DFT results

r²SCAN+rVV10 run on Fr2SnPo3 (C2/m, No. 12) finished: average QTAIM charge of Fr = 0.76 e, average QTAIM charge of Sn = 0.54 e, average QTAIM charge of Po = -0.69 e
r2SCAN run on Ag2MgSiS4 (I-42m, No. 121) finished: average QTAIM charge of Ag = 0.43 e, average QTAIM charge of Mg = 1.68 e, average QTAIM charge of Si = 2.68 e, average QTAIM charge of S = -1.31 e
r2SCAN run on Sr3Pt3Cu (C2/m, No. 12) finished: average QTAIM charge of Sr = 1.37 e, average QTAIM charge of Pt = -1.32 e, average QTAIM charge of Cu = -0.15 e
r²SCAN+rVV10 run on C18H12Br2N2Pd (P-1) finished: average QTAIM charge of N = -1.25 e, average QTAIM charge of H = 0.09 e, average QTAIM charge of Pd = 0.63 e, average QTAIM charge of C = 0.10 e, average QTAIM charge of Br = -0.46 e
r²SCAN+rVV10 run on Cs4InBr7 (C2, No. 5) finished: average QTAIM charge of Cs = 0.84 e, average QTAIM charge of In = 1.48 e, average QTAIM charge of Br = -0.69 e
r2SCAN run on NiIrCuSn (F-43m, No. 216) finished: average QTAIM charge of Ni = -0.01 e, average QTAIM charge of Ir = -1.02 e, average QTAIM charge of Cu = 0.21 e, average QTAIM charge of Sn = 0.82 e
r2SCAN run on LaHfCuAs3 (P21/m) finished: average QTAIM charge of La = 1.67 e, average QTAIM charge of Hf = 1.84 e, average QTAIM charge of Cu = 0.12 e, average QTAIM charge of As = -1.21 e
r2SCAN run on RhPd2Zn3 (P4/mmm, No. 123) finished: average QTAIM charge of Rh = -0.53 e, average QTAIM charge of Pd = -0.45 e, average QTAIM charge of Zn = 0.48 e
r²SCAN+rVV10 run on C2H12Cl6N6Sn (C2/c, No. 15) finished: average QTAIM charge of Sn = 2.14 e, average QTAIM charge of C = 1.87 e, average QTAIM charge of N = -1.30 e, average QTAIM charge of H = 0.48 e, average QTAIM charge of Cl = -0.63 e
r2SCAN run on Hf2ZrIr (Cmcm, No. 63) finished: average QTAIM charge of Hf = 0.85 e, average QTAIM charge of Zr = 0.98 e, average QTAIM charge of Ir = -2.68 e
r²SCAN+rVV10 run on K2MgSnBr6 (P2_1/c, No. 14) finished: average QTAIM charge of K = 0.85 e, average QTAIM charge of Mg = 1.71 e, average QTAIM charge of Sn = 1.21 e, average QTAIM charge of Br = -0.77 e
r²SCAN+U run on SrMn2(PO4)2 (R-3, No. 148) finished: average QTAIM charge of Sr = 1.72 e, average QTAIM charge of Mn = 1.57 e, average QTAIM charge of P = 3.85 e, average QTAIM charge of O = -1.57 e
r²SCAN+rVV10 run on Li3Y2PuTe6 (C2/m, No. 12) finished: average QTAIM charge of Li = 0.91 e, average QTAIM charge of Y = 1.86 e, average QTAIM charge of Pu = 1.59 e, average QTAIM charge of Te = -1.34 e
r²SCAN+U run on Sr5Np5O19 (P1, No. 1) finished: average QTAIM charge of Sr = 1.65 e, average QTAIM charge of Np = 2.80 e, average QTAIM charge of O = -1.17 e
r²SCAN+U run on SrAg3Mn4O12 (Im-3, No. 204) finished: average QTAIM charge of Ag = 1.20 e, average QTAIM charge of Sr = 1.62 e, average QTAIM charge of Mn = 1.90 e, average QTAIM charge of O = -1.07 e
r2SCAN run on Cu4Au2Ga (Cmmm, No. 65) finished: average QTAIM charge of Cu = 0.13 e, average QTAIM charge of Au = -0.50 e, average QTAIM charge of Ga = 0.47 e
r2SCAN run on SrZnO2 (Pna2_1, No. 33) finished: average QTAIM charge of Sr = 1.56 e, average QTAIM charge of Zn = 1.22 e, average QTAIM charge of O = -1.39 e
r²SCAN+U run on RbTiP2O7 (P2_1/c, No. 14) finished: average QTAIM charge of Rb = 0.90 e, average QTAIM charge of Ti = 2.18 e, average QTAIM charge of P = 3.88 e, average QTAIM charge of O = -1.55 e
r²SCAN+rVV10 run on InAlI4 (P2_1/m, No. 11) finished: average QTAIM charge of In = 0.68 e, average QTAIM charge of Al = 2.19 e, average QTAIM charge of I = -0.72 e
r2SCAN run on CaBiTaO5 (Pbca, No. 61) finished: average QTAIM charge of Ca = 1.61 e, average QTAIM charge of Bi = 1.94 e, average QTAIM charge of Ta = 2.94 e, average QTAIM charge of O = -1.30 e
r2SCAN run on Ti2TaNb (Cmcm, No. 63) finished: average QTAIM charge of Ti = 0.70 e, average QTAIM charge of Ta = -0.83 e, average QTAIM charge of Nb = -0.58 e
r2SCAN run on KTa(AsO4)2 (C2/m) finished: average QTAIM charge of K = 0.91 e, average QTAIM charge of Ta = 3.13 e, average QTAIM charge of As = 2.86 e, average QTAIM charge of O = -1.22 e
r2SCAN run on Dy2Tl (Pmmn) finished: average QTAIM charge of Dy = 1.07 e, average QTAIM charge of Tl = -2.13 e
r²SCAN+rVV10 run on C13H10BrNO2 (P-1, No. 2) finished: average QTAIM charge of C = 0.16 e, average QTAIM charge of H = 0.18 e, average QTAIM charge of O = -1.21 e, average QTAIM charge of N = -1.34 e, average QTAIM charge of Br = -0.10 e
r²SCAN+rVV10 run on C4H6ClN3O4 (P2_1/c, No. 14) finished: average QTAIM charge of C = 0.71 e, average QTAIM charge of H = 0.34 e, average QTAIM charge of O = -1.05 e, average QTAIM charge of N = -1.32 e, average QTAIM charge of Cl = 3.31 e
r2SCAN run on HfFe3P2 (C2/m, No. 12) finished: average QTAIM charge of Hf = 1.76 e, average QTAIM charge of Fe = 0.14 e, average QTAIM charge of P = -1.10 e
r²SCAN+rVV10 run on C12H18N4O6U (P-1) finished: average QTAIM charge of N = -1.32 e, average QTAIM charge of H = 0.09 e, average QTAIM charge of U = 3.03 e, average QTAIM charge of C = 0.63 e, average QTAIM charge of O = -1.14 e
r²SCAN+rVV10 run on RbCdScSe3 (P21/m) finished: average QTAIM charge of Rb = 0.82 e, average QTAIM charge of Cd = 0.66 e, average QTAIM charge of Sc = 1.81 e, average QTAIM charge of Se = -1.10 e
r²SCAN+rVV10 run on SrAlBi (Pnma, No. 62) finished: average QTAIM charge of Sr = 1.39 e, average QTAIM charge of Al = 0.30 e, average QTAIM charge of Bi = -1.69 e
r²SCAN+rVV10 run on NaBaSbSe3 (P21/c) finished: average QTAIM charge of Na = 0.85 e, average QTAIM charge of Ba = 1.46 e, average QTAIM charge of Sb = 0.86 e, average QTAIM charge of Se = -1.06 e
r2SCAN run on Ac(SeO4)Cl (C2/m) finished: average QTAIM charge of Ac = 2.42 e, average QTAIM charge of Se = 3.04 e, average QTAIM charge of Cl = -0.76 e, average QTAIM charge of O = -1.18 e
r2SCAN run on Be4WO7 (F-43m, No. 216) finished: average QTAIM charge of Be = 1.76 e, average QTAIM charge of W = 3.25 e, average QTAIM charge of O = -1.47 e